DFT results

LDA gives Fe2UGe2 (#139) (+2% uniaxial strain parallel to [001]) a density of states N(E) averaged over approximately E$_F$ ± 0.2 eV of 1.567 states/eV per atom, a spin polarization ratio near the Fermi energy of 48.55 % and a max. atomic spin moment m$_s$ of 1.185 Bohr magnetons.
PBEsol gives orthorhombic InB$_4$Sb$_5$ (No. 44) a density of states N(E) averaged over approximately E$_F$ ± 0.2 eV of 0.140 states/eV per atom.
SCAN predicts that tetragonal La$_2$Ir$_3$GaSi$_4$ (No. 115) (at 6 gigapascals) has a density of states N(E) averaged over approximately E$_F$ ± 0.2 eV of 0.592 states/eV per atom.
r2SCAN predicts that tetragonal VNi$_3$Se$_4$ (No. 111) has a density of states N(E) averaged over approximately E$_F$ ± 0.2 eV of 1.023 states/eV per atom.
LDA gives tetragonal TaPd (No. 123) a density of states N(E) averaged over approximately E$_F$ ± 0.2 eV of 0.724 states/eV per atom and a mean Fermi speed of 5.533 10⁵ m/s.
AM05 gives YSi2 (P6/mmm) (+3.38% shear strain between [1-100] and [11-20]) a density of states N(E) averaged over approximately E$_F$ ± 0.2 eV of 0.574 states/eV per atom and a mean Fermi speed of 6.824 10⁵ m/s.
PBEsol gives tetragonal CrCo$_2$NiN (No. 123) a density of states N(E) averaged over approximately E$_F$ ± 0.2 eV of 1.200 states/eV per atom, a spin polarization ratio near the Fermi energy of -2.21 %, a max. atomic spin moment m$_s$ of 1.416 Bohr magnetons, a MCA energy (positive for easy-axis anisotropy) of -0.053 meV per atom, a magnetocrystalline anisotropy constant K (K > 0 for an easy axis) of -0.846 MJ/m³ and an orbital part of the moment on the most strongly magnetic element of 0.009 Bohr magnetons.
OFR2 predicts that orthorhombic tungsten diarsenide (WAs$_2$) (No. 36) has a density of states N(E) averaged over approximately E$_F$ ± 0.2 eV of 0.199 states/eV per atom and an energy relative to the C2/m phase of 53.57 meV per atom.
LDA predicts that tetragonal V$_2$PdCu (No. 123) has a density of states N(E) averaged over approximately E$_F$ ± 0.2 eV of 0.967 states/eV per atom, a mean Fermi speed of 3.186 10⁵ m/s, a polycrystalline shear modulus in the Voigt-Reuss-Hill approximation of 81.68 GPa, an E$_{VRH}$ of 218.9 GPa, a single-crystal elastic constant C11 of 271.9 GPa and a single-crystal elastic constant C12 of 231.9 GPa.
HSE06 predicts that Fe3Si (Fm-3m) (+2.4% uniaxial strain along [001]) has a density of states N(E) averaged over approximately E$_F$ ± 0.2 eV of 0.507 states/eV per atom, a spin polarization ratio near the Fermi energy of -53.60 % and a max. atomic spin moment m$_s$ of 2.892 Bohr magnetons. When unstrained Fe3Si (DO3, Fm-3m) is measured, the ordered moment is 2.2 μB (for Fe, B site).
BEEF-vdW predicts that tetragonal VMo$_8$ (No. 139) ((001) biaxial strain, ε = +0.8%) has a density of states N(E) averaged over approximately E$_F$ ± 0.2 eV of 0.584 states/eV per atom, a total energy per atom referenced to zero strain of 2.901 meV per atom and an avg. in-plane stress (+ = tension) of 3.755 GPa.
HLE17 predicts that 1T-niobium disulfide (at 1.5 gigapascals) has a density of states N(E) averaged over approximately E$_F$ ± 0.2 eV of 0.678 states/eV per atom and a mean Fermi speed of 3.889 10⁵ m/s.
PBEsol gives TbMn4Au (F-43m) (remark: not the ground state) a density of states N(E) averaged over approximately E$_F$ ± 0.2 eV of 2.554 states/eV per atom, a spin polarization ratio near the Fermi energy of -23.25 % and a max. atomic spin moment m$_s$ of 5.955 Bohr magnetons.
PBEsol gives tetragonal Ta$_2$VW$_3$ (No. 123) a density of states N(E) averaged over approximately E$_F$ ± 0.2 eV of 0.763 states/eV per atom.
PBEsol gives orthorhombic Rh$_3$Pt$_4$ (No. 71) (uniaxial ε_[001] = +2.4%, ε$_⊥$ = 0) a density of states N(E) averaged over approximately E$_F$ ± 0.2 eV of 1.812 states/eV per atom, a total energy per atom referenced to zero strain of 10.54 meV per atom and a uniaxial stress σ (positive in tension) of 9.275 GPa.
r2SCAN+SOC predicts that monoclinic HfTaSnS$_6$ (No. 8) has a density of states N(E) averaged over approximately E$_F$ ± 0.2 eV of 0.239 states/eV per atom.
PBEsol gives PdB (I41/amd) (on the lattice of CoB) a density of states N(E) averaged over approximately E$_F$ ± 0.2 eV of 0.384 states/eV per atom, a polycrystalline shear modulus in the Voigt-Reuss-Hill approximation of 194.3 GPa, an E$_{VRH}$ of 540.1 GPa, a single-crystal elastic constant C11 of 937.0 GPa, a single-crystal elastic constant C12 of 727.4 GPa and a single-crystal elastic constant C13 of 717.3 GPa.
r2SCAN+rVV10 predicts that monoclinic NiPtBi$_3$ (No. 11) has a density of states N(E) averaged over approximately E$_F$ ± 0.2 eV of 0.487 states/eV per atom.
r2SCAN+rVV10 predicts that WSnSe4 (Cm) has a density of states N(E) averaged over approximately E$_F$ ± 0.2 eV of 0.355 states/eV per atom.
MS-B86bl gives Ca2AuZn2 (Immm) a density of states N(E) averaged over approximately E$_F$ ± 0.2 eV of 0.578 states/eV per atom.
HSE06 gives PdPtZnTe6 (P312) (on the lattice of PdPtNiTe6) a density of states N(E) averaged over approximately E$_F$ ± 0.2 eV of 0.370 states/eV per atom.
PBEsol gives 1T-palladium diselenide (-2.4% uniaxial strain parallel to [0001]) a density of states N(E) averaged over approximately E$_F$ ± 0.2 eV of 0.405 states/eV per atom, a mean Fermi speed of 5.743 10⁵ m/s, a total energy per atom referenced to zero strain of 2.075 meV per atom and a uniaxial stress σ (positive in tension) of -1.483 GPa.
AM05 gives NiRuF6 (P312) (-3% uniaxial strain along [1-100], other dimensions held) a density of states N(E) averaged over approximately E$_F$ ± 0.2 eV of 0.580 states/eV per atom, a spin polarization ratio near the Fermi energy of -98.64 % and a max. atomic spin moment m$_s$ of 1.643 Bohr magnetons.
r2SCAN predicts that monoclinic CrIr$_2$Te$_4$ (No. 12) has a density of states N(E) averaged over approximately E$_F$ ± 0.2 eV of 0.321 states/eV per atom, a spin polarization ratio near the Fermi energy of 83.52 % and a max. atomic spin moment m$_s$ of 3.333 Bohr magnetons.